Simulation summary

- ordered SnMgS<sub>1.5</sub>Te<sub>0.5</sub> (P4mm, tetragonal): PBEsol cell volume per atom 24.4 Å3/atom